WC predicts that Heusler VFe2Al has a density of states within about 0.2 eV of the Fermi level of 0.111 states/eV per atom.
DFT (PBEsol) predicts that AgAuAl2O4 in P-6m2, no. 187 (+3% [0001] uniaxial strain) has an energy relative to the unstrained cell of 13.11 meV/atom and a uniaxial stress, positive in tension of 12.64 GPa.
HSE06 hybrid DFT predicts that YPt3P in P4mm, no. 99 has a density of states within about 0.4 eV of the Fermi level of 0.369 states/eV per atom.
HSE06 hybrid DFT predicts that MgCuZn2 in Cmmm, no. 65 has a computed band gap of 0.00 eV.
DFT (PBEsol) gives TiPd7 in I4/mmm, no. 139 (+1.2% biaxial strain parallel to (100)) (remark: without LO-TO splitting) a highest zone-center phonon of 225 cm-1.
DFT-LDA predicts that Cr3Si-type Mo3Si (remark: doubtful) has a density of states within about 0.2 eV of the Fermi level of 0.483 states/eV per atom.
r2SCAN meta-GGA gives Zr6Zn2P in P-62m, no. 189 a density of states within about 0.2 eV of the Fermi level of 1.223 states/eV per atom.
r2SCAN+rVV10 gives CsCl-type ScCo a largest spin moment on one atom of 1.045 μB.
HISS gives NiGe2 in I4/mcm, no. 140 a density of states within about 0.2 eV of the Fermi level of 0.298 states/eV per atom.
GLLB-SC gives BaTeI in Immm, no. 71 an electron effective mass of 0.42 m_e.
HSE06 hybrid DFT gives MgY2Ag in P4/mmm, no. 123 a density of states within about 0.2 eV of the Fermi level of 0.677 states/eV per atom, a mean Fermi velocity of 3.997 10⁵ m/s, a shear modulus (Hill average) of 29.27 GPa, a Young's modulus (Hill average) of 73.92 GPa, an elastic constant C11 of 83.69 GPa and an elastic constant C12 of 43.45 GPa.
DFT (PBEsol) gives Ta3HfC4 in Pmmm, no. 47 (remark: without LO-TO splitting) a highest zone-center phonon of 680 cm-1.
PET-MAD-S 1.6 (machine-learned potential) gives ZrSnSe2Te2 in C2/m, no. 12 a volume of 30.4 Å³/atom.
r2SCAN meta-GGA predicts that Ag8Ge in I4/mmm, no. 139 has a formation energy of 0.06 eV/atom.
r2SCAN meta-GGA predicts that orthorhombic NiSi in Pnma, no. 62 (+1% biaxial strain parallel to (100)) has a longest distance from Si to its first shell of neighbours of 2.651 Å and a strain normal to the (100) plane of -0.805 %.
r2SCAN meta-GGA gives Mo2Cr3Fe in R-3m, no. 166 (under 8 GPa pressure) a change in volume of -2.650 %.
PBEsol+DMFT gives SrNiGe3 in I4mm, no. 107 a largest lasting moment of a d shell in the paramagnet of 0.033 μB, a largest instantaneous moment of a d shell of 0.973 μB and a mass enhancement of the quasiparticles of 1.077.
r2SCAN+SOC gives Pd2AuZn6 in P-62m, no. 189 a volume of 14.7 Å³/atom.
DFT (PBEsol) predicts that Cs2HgTe in Fm-3m has a volume of 42.6 Å³/atom.
DFT-LDA predicts that CrCuTe4 in P2/m, no. 10 (in the unit cell of CrAuTe4) has a computed band gap of 0.00 eV.
HSE06 hybrid DFT gives Ba4SrAu2S7O in Cm, no. 8 (+1.5% biaxial strain parallel to (100)) a lattice constant a of 12.73 Å, a lattice constant b of 9.796 Å, a lattice constant c of 8.235 Å, a density of 5.226 g/cm³, a mean distance to the nearest neighbour of 2.495 Å and a shortest distance from Ba to its first shell of neighbours of 2.518 Å.
DFT-LDA gives Cs2KAl3Bi3H3 in R3, no. 146 a bulk modulus of 28 GPa.
SevenNet-l3i5 (machine-learned potential) gives NiAlGe in F-43m, no. 216 (+1.6% [110] uniaxial strain) a volume of 15.0 Å³/atom.
DFT (PBEsol) predicts that Rb4H4TeSSe2 in Cm, no. 8 (remark: without LO-TO splitting) has a highest zone-center phonon of 2501 cm-1.